ZnAu₂SiSe₂S₂ in C2 by HSE06 hybrid DFT (remark: doubtful: it relaxed to a cell whose proportions differ from the given one's by over 8%) -> computed band gap 2.50 eV
ordered PbS₀.₂Se₀.₈ in C2/m by HSE12s -> computed smallest direct gap 0.703 eV
In₂CdSiAsP₃ in Cm by r2SCAN meta-GGA -> electron effective mass 0.11 m_e
Ga₂Al₂Ti₂Lu in Imm2 by r2SCAN meta-GGA -> mean distance from Al to its 9 nearest neighbours 2.786 Å
Ga₂AgLa in R3̄m by DFT (PBEsol) -> elastic constant C13 52.18 GPa, elastic constant C33 85.70 GPa, elastic constant C44 46.43 GPa, Drude plasma energy (mean over directions) 4.280 eV, Drude plasma energy (in the basal plane) 4.548 eV, Drude plasma energy (along c) 3.687 eV
Zr3CuAu5Al3 in Imm2 by HSE06 hybrid DFT -> computed band gap 0.00 eV
PbHg₂GeP₄ in I4̄ by PET-OMat-S (machine-learned potential) -> lowest optical phonon at the zone centre (negative if imaginary) 33.31 cm⁻¹
CuHf₃ in P4/mmm by DFT (PBEsol) -> elastic constant C13 102.3 GPa, elastic constant C33 167.6 GPa, elastic constant C44 66.07 GPa, Drude plasma energy (mean over directions) 3.512 eV, Drude plasma energy (in the basal plane) 3.726 eV, Drude plasma energy (along c) 3.038 eV
Cu₂Si in P6̄2m by DFT-LDA -> volume 11.7 Å³/atom
monoclinic In₂Ge₂O₇ by HSE06 hybrid DFT (remark: doubtful: the result may have an error that comes from the set-up or the analysis; without LO-TO splitting) -> highest zone-center phonon 1030 cm-1
CaGaAlSe4 in Cmcm by r2SCAN+rVV10 -> volume 26.0 Å³/atom
Ca₂SrO₃ in Immm by r2SCAN+D4 -> hole mass (harmonic mean over directions) 1.241 m_e